Simulation summary

[rev-vdW-DF2] SnW3S8 in Imm2, no. 44: E_f = -0.67 eV per atom